Simulation summary

Compound	Symmetry	System	Theory	Result
SrTi2ZrO6	No. 123	under 8 GPa	MACE-MPA-0 (machine-learned potential)	atomic volume 11.4 Å³ per atom
GeSiN2O	No. 9	-	PET-OMAD-S (machine-learned potential)	atomic volume 12.9 Å³ per atom
InNaS	Pma2	-	rVV10	formation energy from the elements -0.73 eV atom⁻¹
SrMgH4	Cmc21	at 6 GPa	HSE06@PBE	theoretical minimum direct energy gap 3.953 eV